* hexagonal molybdenum sulfoselenide (P6_3mc), carriers: holes: full matrix elements in PBEsol, on HSE06's bands μ_h from full matrix elements 410 cm² V⁻¹ s⁻¹